Calculated properties

Task: estimate the harmonic transition-state theory on optB88-vdW//rev-vdW-DF2 result for the CHCHCCHC* fragmentation step giving CHCCHC* + CH* on an Rh(100) slab (remark: the same calculation in rev-vdW-DF2 missed its lab check on barriers).
Answer: 200 °C forward rate constant, log10(k/s⁻¹) 2.1, 300 °C forward rate constant, log10(k/s⁻¹) 4.1, 400 °C forward rate constant, log10(k/s⁻¹) 5.5 and log10(k_rev/s⁻¹) at 300 °C, per site at unit coverages -1.1

Q: What does rev-vdW-DF2 give for RuH2(PF3)4(ads) on O-precovered Ru(0001) with an O areal density of 7.5 × 10^14 cm⁻² (1.59 nm² cell) (remark: an adsorbed state may be short-lived; it may split as it lands)?
A: The Bader charge on the adsorbate (net) is -0.33 e, the change in work function due to adsorption is -0.39 eV and the highest adsorbate normal-mode frequency (harmonic approximation) is 1305 cm-1.

Task: estimate the HSE06 on r2SCAN geometries result for a Zn atom (neighbours O at 1.92, 1.96, 2.04 and 2.04 Å; nearest metal Ga at 2.89 Å; 2.39 Å from the defect) at an O vacancy (charge +2; the missing O was bonded to 2 In, 1 Ga and 1 Zn; nearest metals Ga at 2.1 Å, Zn at 2.4 Å, In at 2.4 Å, In at 2.7 Å and Ga at 3.0 Å) in amorphous In-Ga-Zn-O (In:Ga:Zn = 2:1:2) (remark: such values missed their lab check; a learned potential made the glass; includes a lasting rearrangement of the glass).
Answer: QCC C_Q for Zn-67 25.9 MHz and η_Q 0.65

Task: estimate the transition-state theory with Eckart tunneling on ωB97M-V//ωB97X-D3(BJ) result for the gas-phase protonolysis WOF4 + CH3CH(CH3)OH → WO(CH3CH(CH3)O)F3 + HF (remark: this method missed its lab check on rates; overstated, as the saddle lies below the reactants).
Answer: base-10 logarithm of the high-pressure-limit probability of reaction per collision at 100 °C -4.7, base-10 logarithm of the high-pressure-limit probability of reaction per collision at 200 °C -5.0, base-10 logarithm of the high-pressure-limit probability of reaction per collision at 300 °C -5.1 and base-10 logarithm of the high-pressure-limit probability of reaction per collision at 400 °C -5.2

Q: What does DD-PBE0 on HSE06 geometries give for Ca_Zr-Ta_Zr in monoclinic ZrO2 (space group No. 14) (charge 0, spin 1/2, about C1 symmetry, nucleus: Zr with 7 O at 2.04 to 2.27 Å, 2.13 Å from the atom with the most spin) (remark: this charge is never the stable one)?
A: The C_Q(⁹¹Zr) is -12.1 MHz and the spin density integrated over the atom's Voronoi cell is -0.015 electrons.

Q: What does r²SCAN give for Ca on La's site next to Hf on Al's site in rhombohedral LaAlO3 (space group R-3c) (in its lowest form at each charge) (remark: rough, as the host's stress is far from linear; depends on the cell's size; not checked against measurements)?
A: The relaxation volume in charge state 0 is 12.5 Å^3, the slope of the defect formation energy versus biaxial strain in the (001) plane (tensile positive) for charge state 0 is -93 meV/%, the strain derivative of the defect formation energy for uniaxial stress along [100] (tensile strain positive), charge state 0, minimum over defect orientations is -60 meV/% and the strain derivative of the defect formation energy for uniaxial stress along [100] (tensile strain positive), charge state 0, maximum over defect orientations is 18 meV/%.

Task: estimate the r2SCAN+rVV10 on rev-vdW-DF2 geometries result for an ordered monolayer of the alcohol C18H38O (R-OH → RO* + H*, R = octadecyl, H* on a surface anion) on clean rutile GeO2(110) (3.74 molecules per nm², 2 per cell) (remark: this kind of calculation missed its lab check; sensitive to the slab's thickness; such changes were mostly too negative; protons moved, so the layer isn't quite the equation's product).
Answer: ΔΦ (vacuum level shift, no band bending) -2.33 eV

Task: estimate the r2SCAN+rVV10 result for a C atom (bonded to 3 H and Si; one of 6 alike) of intact adsorbed SiMe3(NHSiMe3) on pristine GaAs(110) (coverage 0.74 per nm²).
Answer: bonded C–H distance 1.09 Å, bonded C–Si distance 1.87 Å and height h above the top non-H atom of the adsorbate-free slab 3.9 Å

Q: What does r²SCAN give for Sc_Al-H_i in AlN (net spin 0 μB at charge +1 and 1 μB at charge 0, in a metastable form at charge +1) (remark: one charge is never the lowest (negative U); one vibration describes it poorly; such values missed their lab check)?
A: The Huang–Rhys factor in charge state +1, starting from the geometry of charge state 0 is 15, the effective vibrational energy ħΩ of the charge +1 state along the +1/0 configuration coordinate is 218 meV, the Huang–Rhys factor in charge state 0, starting from the geometry of charge state +1 is 28 and the effective vibrational energy ħΩ of the charge 0 state along the +1/0 configuration coordinate is 50 meV.

Task: estimate the r2SCAN+rVV10 result for the etch step (*Si)2(*SiF)SiF + F(g) → (*Si)2SiF2 + *SiF (F• breaking the Si-Si dimer bond; doped with P; P in place of a subsurface Si, two bonds from the site) on Si(100)-(2×1), with one F on each dimer atom (1.18 nm² cell) (remark: the saddle is that of a neighbour's later inversion, not of the attack).
Answer: r(Si-F) at the TS, bond formed 1.59 Å, Si-Si interatomic distance at the saddle point, a bond the reaction breaks 3.78 Å and ω_imag at the TS, lower bound on its absolute value 160 cm-1

Task: estimate the transition-state theory on RPBE with r2SCAN+rVV10's prefactor result for a single Sn adatom at a close-packed step of Cu(100) (remark: the same calculation in r2SCAN+rVV10 missed its lab check on barriers).
Answer: terrace site-to-site jump frequency per path at 25 °C 160000 s⁻¹, terrace site-to-site jump frequency per path at 100 °C 4.3e+06 s⁻¹, terrace site-to-site jump frequency per path at 250 °C 1.9e+08 s⁻¹ and terrace site-to-site jump frequency per path at 400 °C 1.5e+09 s⁻¹

Q: What does r²SCAN give for an interstitial H atom close to the interface between SiO2 and 4H-SiC(1-100) (1.8 Å into the amorphous SiO2 from interface 2, bonded to 1 O at charge +1, bonded to 1 C at charge -1, Fermi level at the VBM of 4H-SiC, against H2 molecules) (remark: one site in one model; not checked against measurements)?
A: The formation energy (q = +1) is -0.49 eV.

Q: What does RPBE-D3//r2SCAN+rVV10 give for InMe3 adsorbed on Ge(100)-(2×1), with one SH and one H on each dimer, and every SH on the same side of the row (coverage 0.78 per nm², reacted: split into InC2H7S (with SH from the surface, on S) and CH3 (on Ge), 1 In-C bond opened) (remark: not checked against measurements; other products may be lower)?
A: The energy change on reactive adsorption of the gas-phase molecule (negative if exothermic) is -1.03 eV.

Task: estimate the transition-state theory with Eckart tunneling on ωB97M-V//ωB97X-D3(BJ) result for the gas-phase oxidative addition Mo(EtCp)2 + CH3CH2I → Mo(C2H5)(EtCp)2I (remark: this method missed its lab check on rates; needs a change of spin, so may be far slower; may be far slower at low pressure; a path in another spin may be far faster; backside and radical paths weren't searched).
Answer: singlet-channel log₁₀[k_∞(100 °C)/(cm³ molecule⁻¹ s⁻¹)] -26.7, singlet-channel log₁₀[k_∞(200 °C)/(cm³ molecule⁻¹ s⁻¹)] -24.7, singlet-channel log₁₀[k_∞(300 °C)/(cm³ molecule⁻¹ s⁻¹)] -23.4 and singlet-channel log₁₀[k_∞(400 °C)/(cm³ molecule⁻¹ s⁻¹)] -22.4

Q: What does r2SCAN on r2SCAN+rVV10 geometries give for a C atom (in C4H12NSi; bonded to 3 H and C; one of 2 alike) of the adsorbed product of the step O-H* + SiH2(NEt2)2 → O-SiH2(NEt2)* + HNEt2 on hydroxyl-covered anatase TiO2(001) with a terminal OH density of 4.7 × 10¹⁴ cm⁻² (coverage 0.78 per nm²) (remark: the real surface's full reconstruction is left out; the product may have lower forms)?
A: The Q_Bader of C (ground state) is 0.04 e, the Bader charge on core-ionised C, counting the hole's positive charge is -1.08 e and the extra electrons in the adsorbate's Bader volumes with the core hole relative to the ground state (overestimate of charge transfer) is 0.07.

Task: estimate the B3LYP-D4/C-PCM result for the second intermediate in the aqueous cleavage of the Si-O bond of Si(OH)2-O in the ring Si(OH)2O(SiH2O)2 (a cluster model of strained SiO2) by H3PO4 with H3O⁺ (3 further explicit waters, etchant at 1 mol/L, its parts already together, associative path; at this point: adduct).
Answer: silicon–oxygen separation along the bond to the leaving group 1.727 Å

Task: estimate the PBEsol on HSE06 geometries result for Sc_Hf-Si_Hf in ZrHfO4 (space group No. 7) (polar orthorhombic phase, Hf and Zr in alternate (001) planes, charge 0, spin 1/2, about C1 symmetry, nucleus: O with 1 Si at 1.88 Å, 1 Hf at 2.10 Å and 1 Zr at 2.24 Å, 2.21 Å from the atom with the most spin) (remark: a lower, rearranged state exists).
Answer: isotropic ¹⁷O hyperfine constant A_iso -39.7 MHz, anisotropic ¹⁷O hyperfine coupling constant b (A∥ = a + 2b) -46.2 MHz, e²qQ/h for ¹⁷O -3.38 MHz and spin density integrated over the atom's Voronoi cell 0.290 electrons

Task: estimate the r2SCAN with semicore states result for an In atom (bonded to 5 O at 2.08 to 2.32 Å) (the higher in coupling of 2 such) in amorphous In-Ga-Zn oxide (In:Ga:Zn = 5:1:3) (defect-free, quenched sample 6) (remark: such values missed their lab check, which had only other elements; a learned potential made the glass).
Answer: C_Q(¹¹⁵In) 326 MHz

Task: estimate the transition-state theory on rev-vdW-DF2//r2SCAN+rVV10 result for the reaction GeH4(g) → GeH3* + H* (dissociative adsorption; GeH3 goes to the N atom and H to the In atom) at two bonded surface atoms (bare In and bare N) on clean InN(11-20) surface (1.40 nm² cell) (remark: r2SCAN+rVV10 missed its lab check on barriers).
Answer: log10 of the reaction rate per free site in s⁻¹ from the gas at 1 Torr and 400 °C 0.4, log10 of the reaction rate per free site in s⁻¹ from the gas at 1 Torr and 550 °C 0.8, log10 of the reaction rate per free site in s⁻¹ from the gas at 1 Torr and 700 °C 1.1, log10 of the rate constant in s⁻¹ from the adsorbed state at 400 °C 7.5, log10 of the rate constant in s⁻¹ from the adsorbed state at 550 °C 8.3 and log10 of the rate constant in s⁻¹ from the adsorbed state at 700 °C 8.8

Q: What does optB88-vdW//rev-vdW-DF2 give for the dissociation step *Mo(CH2CHCH2)4 → *Mo(CH2CHCH2)3 + *CH2CHCH2 on O/Mo(110) with 11.4 O atoms per nm² already on the surface (1.75 nm² cell) (remark: the same calculation in rev-vdW-DF2 missed its lab check on clean surfaces' barriers; the layer has a lower arrangement that the search missed)?
A: The intrinsic activation energy of the surface step, from the adsorbed reactant is 1.88 eV and the saddle-point energy with respect to the gaseous reactant is 0.65 eV.

Q: What does binary-encounter-Bethe (BEB) theory on Hartree-Fock orbitals with an ωB97M-V threshold give for gaseous BuPO3H2 (name: butylphosphonic acid) (remark: this method missed its lab check)?
A: The maximum of the total ionization cross section σ_ion(E) for electron collisions is 17.1 Å².

Task: estimate the HSE06-D3(BJ)//r2SCAN+rVV10 with a CCSD(T) cluster correction result for the etch step (*O)2SiF2 + HF(g) + NH3(g) → (*O)SiF3 + *OH + NH3(g) (HF breaking the Si-O back bond, with NH3 as the proton's relay) on fluorine-terminated (0001) surface of α-quartz SiO2 (9.7 F atoms per nm²) (1.44 nm² cell) (remark: r2SCAN+rVV10 missed its lab check on barriers; a barrierless path may exist; a better way to the gas may need less; a higher saddle may lie on the way; the saddle covers only a later part of the step).
Answer: largest forward energy span between any two states of the reaction profile, including desorption 0.68 eV

Task: estimate the transition-state theory with Eckart tunneling on ωB97M-V//ωB97X-D3(BJ) result for the gas-phase protolysis NiCp2 + CH3SH → Ni(CH3S)Cp + CpH (remark: this method missed its lab check on rates).
Answer: base-10 logarithm of the high-pressure-limit probability of reaction per collision at 100 °C -15.0, base-10 logarithm of the high-pressure-limit probability of reaction per collision at 200 °C -12.8, base-10 logarithm of the high-pressure-limit probability of reaction per collision at 300 °C -11.3 and base-10 logarithm of the high-pressure-limit probability of reaction per collision at 400 °C -10.2

Task: estimate the r2SCAN-D4//ωB97X-D3(BJ) result for the gas-phase dissociative ionization e⁻ + LaH(OEt)2 → La(OEt)2 + H⁺ + 2 e⁻ (remark: not checked against measurements).
Answer: thermodynamic energy threshold E_thr at 0 K 16.28 eV

Task: estimate the HSE06 on r2SCAN geometries result for an O atom (bonded to 4 In; 3.27 Å from the defect) at an O vacancy (charge 0; the missing O was bonded to 4 In; nearest metals In at 2.0 Å, In at 2.0 Å, In at 2.5 Å, In at 2.6 Å and In at 3.3 Å) in amorphous In-Zn oxide (In:Zn = 2:1) (remark: such values missed their lab check; a learned potential made the glass; it may ionize in a larger cell; includes a lasting rearrangement of the glass).
Answer: C_Q(¹⁷O) 2.34 MHz

Task: estimate the optB88-vdW//rev-vdW-DF2 result for the reaction iPr-amd* → CH3CH(CH2)NC(CH3)NCH(CH3)CH3* + H* on Ni/Si-terminated NiSi(010) (axes b < a < c) (iPr-amd: N,N'-diisopropylacetamidinate) (remark: the same calculation in rev-vdW-DF2 missed its lab check).
Answer: intrinsic activation energy of the surface step, from the adsorbed reactant 1.09 eV

Q: What does G0W0@ωB97X-D3(BJ)//ωB97X-D3(BJ) give for gaseous Zn(NHMe)2 (name: bis(methylamido)zinc) (remark: not checked against measurements)?
A: The BE of occupied level 14 (levels counted from the highest, degeneracies grouped) is 26.4 eV.

Task: estimate the HSE06 + one-dimensional multiphonon theory result for interstitial H next to interstitial O in monoclinic HfO2 (space group P21/c) (net spin 1 μB at charge -2 and 0 μB at charge -3, in a metastable form at charge -2) (remark: one charge is never the lowest (negative U); the pair isn't bound at some charges; such values missed their lab check badly, and real capture can be far faster).
Answer: direct MPE electron capture cross section at room temperature (initial charge -2) 1.7e-19 cm², direct MPE electron capture cross section at 150 K (initial charge -2) 6.2e-21 cm², direct MPE electron capture cross section at 450 K (initial charge -2) 8.9e-19 cm², electron capture coefficient C_n at room temperature by direct multiphonon capture, initial charge state -2 1.6e-12 cm³/s and activation energy of the electron capture cross-section near 300 K, charge state -2 0.11 eV

Q: What does a mean-field microkinetic model on optB88-vdW//rev-vdW-DF2 (worse than guessing on published processes) give for the thermal ALD cycle IrF6 / purge / B2H6 / purge for Ir on Ir(100) (doses: 10 Pa for 2 s then 100 Pa for 10 s, with 5 s purges) (remark: this model missed its lab check; saturation is unsure, as dense layers rebuild the surface; no growth of Ir; that may be false, as this functional puts deposition too far uphill; a gap in growth may be false, as a full layer can jam in the model)?
A: The net Ir growth per cycle at 200 °C is 0.026 atoms/nm².

Q: What does r2SCAN+rVV10//rev-vdW-DF2 give for SiH3CH3* → SiH2CH3* + H* on Si-terminated C54-TiSi2(111) (8.8 preadsorbed Si/nm²) (1.36 nm² cell) (remark: not checked against measurements)?
A: The reaction energy E_rxn, non-interacting separate adsorbates is -0.79 eV.

Task: estimate the GGA-PBEsol result for Zr_B-Vac_B in cubic BAs (in the lowest form on its migration path) (remark: a rival form or path lies close; not checked against measurements).
Answer: minimum principal component of the elastic dipole tensor, charge state -2, Fermi level at the valence band maximum (positive for expansion) -3.6 eV, elastic dipole tensor, middle principal component, q = -2, E_F at VBM, positive if the defect expands the lattice 20.0 eV and largest principal elastic dipole component, q = -2, Fermi level referenced to and set at the VBM (positive sign for lattice dilation) 21.7 eV

Task: estimate the RPBE//rev-vdW-DF2 result for CuI/θ-CuAl2(001) (Al termination, C2H5 precoverage 6.2 nm⁻²) (1.46 nm² cell) (remark: the same calculation in rev-vdW-DF2 missed its lab check on clean surfaces; the surface itself rearranges; the layer rearranges into a higher form than its reference, and a lower one may exist; the layer has a lower arrangement that the search missed).
Answer: energy of adsorption (negative = exothermic) -1.22 eV and change in E_ads with respect to the pristine surface (positive = less strongly bound) 1.33 eV